Simulation summary

formula & case & functional & remark & Rh 3d5/2 core-level binding energy relative to EF (calibrated against one experimental peak) [eV] & XPS chemical shift of Rh 3d5/2 from the substrate component [eV] & initial-state term of ΔEB(Rh 3d5/2) relative to the substrate line [eV] & Rh 3d5/2 core-level shift from the substrate line (final-state part only) [eV] \\
\hline
clean Rh(111) & surface Rh atom (bonded to 9 Rh, and to C of the adsorbate; 0.2 Å above the adsorbate-free surface's top heavy atom; one of 2 alike) beside intact adsorbed CoCp(CO)2, adsorbed at an areal density of 1.01/nm² & r2SCAN ΔSCF on r2SCAN+rVV10 geometries & its lab check passed, but had no case like this; at best metastable, as a reacted form is lower & 307.34 & 0.12 & -0.15 & 0.27 \\